Calculated properties

| crystal | symmetry | case | functional | remark | result |
|---|---|---|---|---|---|
| zirconium vanadium sulfide (ZrVS4) | Pc, monoclinic | (010) surface, d_slab = 6.0 Å | PBEsol | - | largest local magnetic moment (spin contribution) 0.881 Bohr magnetons |
| Ca-Y-Ag-In compound CaYAgIn | F-43m, cubic | substitutional Ge impurity at the In site, sublattice concentration 1/8 | HSE06 | doubtful: it includes the strain energy of another functional's geometry | ΔE_sub -0.64 eV |
| Hf2PtSe4Te2 | - | freestanding sheet | HISS | doubtful | E_vac − E_VBM 5.52 eV |
| PtAu | P63/mmc | (10-10) surface, 14.5 Å film | HISS | - | average DOS within approximately ±0.4 eV of the Fermi level 0.441 states/eV per atom |